Computed values

| Crystal | Method | Remark | d(ad–Ru), shortest, most stable site [Å] | Adsorption height at the most stable site, measured from the clean surface's topmost atom [Å] | Bader partial charge at the energetically preferred site [e] | Unsigned Hirshfeld spin moment of the adatom in its ground-state adsorption site [μ_B] |
|---|---|---|---|---|---|---|
| single Co adatom on Ru(0001) with Ti in a quarter of its top layer | r²SCAN+rVV10 | the added element's arrangement is assumed | 2.41 | 1.67 | 0.12 | 2.28 |